## ZrSi2 [Cmcm], C migration by the interstitial mechanism, in the fastest direction, along [001], under 1 bar each of CH4 and H2, as if the solution stayed dilute and no compound formed
RPBE + harmonic transition-state theory on rescaled r²SCAN geometries and vibrations results
remark: not checked against measurements; the barrier within one plane is at rougher settings; one hop wasn't confirmed by a DFT saddle, so a barrier may be higher
log10 of the permeability in atoms/(m s) (100 °C): -36.3
log10 of the permeability in atoms/(m s) (400 °C): -7.8
log10 of the permeability in atoms/(m s) (800 °C): 5.6

## reaction Al(CH3)3* → Al(CH3)2* + CH3* on Al-terminated γ-TiAl(110) precovered with 8.8 Cl per nm², 1.37 nm² cell
RPBE//rev-vdW-DF2 results
remark: this method puts whole depositions too far uphill; the surface itself rearranges; the layer rearranges into a lower form than its reference; an adsorbed state may be short-lived; the layer has a lower arrangement that the search missed; the search may have missed a lower arrangement of the layer; may include a further rebuilding of the surface; the layer is metastable
reaction energy (each species adsorbed separately): -0.55 eV

## H-passivated GaP(001) with a 2×2 reconstruction, reaction Ga(C2H5)3(g) + H* → Ga(C2H5)2* + C2H6(g) (exchange with a surface group; the molecule's C atom bonds to the surface group's H atom, and the rest of the molecule stays on the surface) at a surface P atom, one H on each dimer, 1.18 nm² cell
r²SCAN+rVV10 results
C-H distance at the transition state (a bond that the reaction forms): 1.52 Å
Ga-C distance at the transition state (a bond that the reaction breaks): 2.17 Å
P-H distance at the transition state (a bond that the reaction breaks): 1.64 Å
lower bound on the transition state's imaginary frequency: 938 cm-1

## bare (110)-oriented Mo, band of the scissor of CH2 bonded to C and Zn (one mode per cell) at the reacting site after the step ZnEt2 → ZnEt* + Et*, 1.1 nm² cell
rev-vdW-DF2 results
remark: not checked against measurements; the product may have lower forms
infrared intensity (per cell, field normal to the surface): 0.6 km/mol

## sapphire (Al2O3), Ca-on-Al substitution complexed with a Si-on-Al substitution, charge -1, spin 1/2, about C1 symmetry, nucleus: Si with 3 O at 1.67 to 1.75 Å, part of the defect and with the most spin
hybrid DFT (HSE06) results
remark: this charge is never the stable one; the isotropic part lacks core polarization
principal ²⁹Si hyperfine value (smallest in size): -2447 MHz
principal ²⁹Si hyperfine value (middle in size): -2449 MHz
principal ²⁹Si hyperfine value (largest in size): -2592 MHz

## amorphous phase of In-Ga-Zn-O with 1:1:4 cation stoichiometry, In atom (bonded to 6 O; 3.64 Å from the defect) at an O vacancy (charge +2; the missing O was bonded to 1 Ga and 3 Zn; nearest metals Ga at 1.8 Å, Zn at 2.0 Å, Zn at 2.3 Å, Zn at 2.5 Å and Ga at 2.9 Å)
DFT (r2SCAN) results
remark: such values missed their lab check, which had only other elements; a learned potential made the glass
quadrupole coupling C_Q of ¹¹⁵In: -230 MHz
field-gradient asymmetry η: 0.73

## Si, substitutional Sn complexed with a C interstitial defect, net spin 1 μB at charge +1 and 0 μB at charge 0
DFT (r2SCAN) results
remark: from an extrapolated curve; such barriers missed their lab check, and real ones can be far lower
classical capture barrier from the configuration-coordinate curves (electron capture at charge +1): 0.91 eV
classical capture barrier from the configuration-coordinate curves (hole capture at charge 0): 0.01 eV

## a single Pd adatom at an A step (with a square microfacet) of Al(111)
DFT (PBEsol) results
remark: the adatom is metastable, as it's lower once it enters or rearranges the surface
energy at the step's foot relative to the terrace: -1.005 eV

## gaseous Nb(NtBu)Cl3, name: (tert-butylimido)trichloroniobium
G0W0@ωB97X-D3(BJ)//ωB97X-D3(BJ) results
remark: not checked against measurements
binding energy of occupied level 13 (counted from the highest, with levels of like energy grouped): 22.8 eV
binding energy of occupied level 14 (counted from the highest, with levels of like energy grouped): 23.4 eV
binding energy of occupied level 15 (counted from the highest, with levels of like energy grouped): 24.4 eV
binding energy of occupied level 16 (counted from the highest, with levels of like energy grouped): 27.3 eV

## bare (110)-oriented RuAl surface, ordered monolayer of the phosphonic acid C12H24F3O3P (R-PO(OH)2 → RPO3H* + ½ H2, R = 12,12,12-trifluorododecyl), 3.99 molecules per nm², 1 per cell
optB88-vdW on rev-vdW-DF2 geometries results
remark: not checked against measurements; r2SCAN+rVV10's magnetism here may be an artefact; noisy by about 0.05 eV
work function of the uncoated surface: 4.92 eV

## amorphous In-Ga-Zn oxide (In:Ga:Zn = 3:1:1), O atom (neighbours Ga at 1.85 Å (which has 3 O), In at 2.15 Å (5 O), In at 2.32 Å (5 O), In at 2.34 Å (5 O); 2.86 Å from the defect) at an O vacancy holding one H (charge 0; as H on metal; the missing O was bonded to 2 In and 2 Zn; nearest metals Zn at 1.8 Å, In at 2.1 Å, Zn at 2.5 Å, In at 2.5 Å and Zn at 3.7 Å)
DFT (r2SCAN) results
remark: a learned potential made the glass; it may ionize in a larger cell; this form is never the stable one in HSE06
net s spin on the atom (in its PAW sphere): 0.007 electrons
net p spin on the atom (in its PAW sphere): 0.040 electrons

## HfC [Fm-3m, no. 225], Zr-on-Hf substitution, rich limits set by the pure elements or spontaneous vacancies, ignoring other compounds
optB86b-vdW on r²SCAN geometries results
remark: not checked against measurements
solution energy (Hf-rich, Zr from bulk Zr): -0.54 eV
solution energy (C-rich, Zr from bulk Zr): -1.96 eV

## aqueous cleavage of the Ge-O bond of GeH2(GeH3)-OH (a cluster model of germanium) by acid hydrolysis with H3O⁺, 3 further explicit waters, etchant at 1 mol/L, associative path
PBE0-D3(BJ)/SMD//B3LYP-D4 results
remark: this method missed its lab check
Gibbs energy of the reactant complex relative to the separated reactants (25 °C): 10.9 kJ/mol
Gibbs energy of the intermediate relative to the separated reactants (adduct, 25 °C): 22.3 kJ/mol
Gibbs energy of the product complex relative to the separated reactants (25 °C): 15.1 kJ/mol

## free-standing rs-GaN(100) (bulk space group Fm-3m, thickness of 8 cation layers), 2×2 cell, with 3 H2O taken up on each face per 36 Å² cell
r²SCAN+rVV10 results
remark: this method missed its lab check; it may have no barrier to the lower form; only metastable
surface energy (mean of both faces, relative to the crystal and free H2O at 0 K): -1.1 J/m²
energy change from the bare film (per H2O taken up, negative if favorable): -1.871 eV

## an extra Be atom in amorphous Mo2C, relaxed from the largest voids, mean over sites
DFT (r2SCAN) results
remark: a learned potential made the glass
magnetic moment of Be (at the easiest hop's saddle): 0 μB
distance from Be to its nearest atom (at the easiest hop's saddle): 1.84 Å

## water-only wet step that hydrolyses the Si-O bond of SiH(CH3)2-OSiH3 (silylated oxide or low-k film cluster model), 3 further explicit waters, in pure water, direct path with no adduct
PBE0-D3(BJ)/SMD//B3LYP-D4 results
remark: this method missed its lab check
Gibbs energy of the reactant complex relative to the separated reactants (25 °C): 21.3 kJ/mol
Gibbs energy of the transition state relative to the separated reactants (Si-O forms, Si-O breaks and 4 H transfers, 25 °C): 114.6 kJ/mol
Gibbs energy of the product complex relative to the separated reactants (25 °C): 25.4 kJ/mol

## Pt(111), with a quarter layer of O in fcc hollows (2×2), C atom (in C9H15Pt; bonded to 3 H and Pt; 5.1 Å above the adsorbate-free surface's top heavy atom) of the adsorbed product of the step Pt(MeCp)Me3 → C9H15Pt* + H* (Pt(MeCp)Me3 dissociates at a C-H bond of the ring's methyl), coverage 0.94 per nm²
RPBE ΔSCF on r²SCAN+rVV10 geometries results
remark: not checked against measurements; the program warned about the relaxation's electronic state; the product may have lower forms; a charge-transfer final state, so the main line may lie higher
core-level C 1s binding-energy shift (relative to C bonded to 3 H and Pt in gaseous Pt(MeCp)Me3, after adding the adsorbate-free surface's work function): 0.17 eV

## N2 adsorbed on the Ru(0001) surface with 1.9 preadsorbed Cp ligands per nm², 1.59 nm² cell
r²SCAN+rVV10//rev-vdW-DF2 results
remark: the same calculation in rev-vdW-DF2 missed its lab check on clean surfaces; the clean surface's cell may differ in width
change in adsorption energy from the clean surface (positive if weaker): -0.14 eV

## low quartz (SiO2), B-on-Si substitution complexed with a Ge-on-Si substitution, net spin 1 μB at charge 0 and 0 μB at charge -1
DFT (r2SCAN) results
remark: such energies were too low in their lab check
vertical emission energy if radiative (electron capture at charge 0): 3.37 eV
vertical photoionization energy (hole release from charge 0): 3.23 eV

## amorphous phase of In-Ga-Zn-O with 2:1:1 cation stoichiometry, In atom (neighbours O at 2.02, 2.11, 2.17, 2.17 and 2.39 Å; nearest metal In at 3.14 Å; 4.36 Å from the defect) at an O vacancy with one H 3.4 Å away (charge 0; as H on metal; the missing O was bonded to 3 In and 1 Zn; the metals nearest to the vacant site are Ga at 1.7 Å, In at 1.8 Å, In at 2.3 Å, Zn at 2.9 Å and In at 3.6 Å)
DFT (r2SCAN) results
remark: a learned potential made the glass; this form is never the stable one in HSE06
net s spin on the atom (in its PAW sphere): 0.004 electrons
net p spin on the atom (in its PAW sphere): 0.001 electrons
net d spin on the atom (in its PAW sphere): 0.001 electrons

## beta-Si3N4, Hf-on-Si substitution complexed with an O interstitial defect, net spin 1 μB at charge -1 and 0 μB at charge -2, in a metastable form at charge -2
hybrid DFT (HSE06) results
remark: one charge is never the lowest (negative U); such energies were too low in their lab check
vertical emission energy if radiative (electron capture at charge -1): 1.91 eV
vertical photoionization energy (electron release from charge -2): 4.65 eV
vertical emission energy if radiative (hole capture at charge -2): 1.12 eV
vertical photoionization energy (hole release from charge -1): 3.86 eV

## gas-phase proton-transfer reaction SiHI(CH3)2 + HI → SiHI2CH3 + CH4
transition-state theory with Eckart tunneling on ωB97M-V//ωB97X-D3(BJ) results
remark: this method missed its lab check on rates
log10 of the rate constant in cm³ molecule⁻¹ s⁻¹ (100 °C, high-pressure limit): -35.9
log10 of the rate constant in cm³ molecule⁻¹ s⁻¹ (200 °C, high-pressure limit): -31.1
log10 of the rate constant in cm³ molecule⁻¹ s⁻¹ (300 °C, high-pressure limit): -28.0
log10 of the rate constant in cm³ molecule⁻¹ s⁻¹ (400 °C, high-pressure limit): -25.8

## uncovered W(100) substrate, one impact of a neutral 8 eV He atom, incident along the normal, on a line that passes 1.29 Å from W at the top and 1.64 Å from W at the top, slab at 0 K
PBEsol molecular dynamics results
remark: not checked against measurements; the slab relaxed to another structure in this functional; one trajectory, not a mean
kinetic energy of the reflected He: 6.64 eV
share of its energy that the reflected He keeps: 83.0 %

## amorphous phase of In-Ga-Zn-O with 2:1:3 cation stoichiometry, O atom (bonded to 3 Zn; to 1 Ga and 3 Zn without the defect; 2.64 Å from the defect) at interstitial H (charge -1; as a hydroxyl; nearest metals Zn at 2.4 Å, Ga at 2.4 Å, In at 2.6 Å, In at 2.8 Å and Zn at 3.0 Å)
DFT (r2SCAN) results
remark: such values missed their lab check; a learned potential made the glass; metals trap two of the electrons, and in HSE06 such forms are almost never as stable as charge +1
quadrupole coupling C_Q of ¹⁷O: 5.86 MHz
field-gradient asymmetry η: 0.12